Simulation summary

| Crystal | Space group | Theory | Remark | Energy of mixing from Mg2HgZnS4 and Mg2HgZnTe4 in the I-42m structure [meV/atom] |
|---|---|---|---|---|
| monoclinic ZnHgMg2Te3S | #8 | r2SCAN+rVV10 | doubtful: it includes the strain energy of another functional's geometry | 17.97 |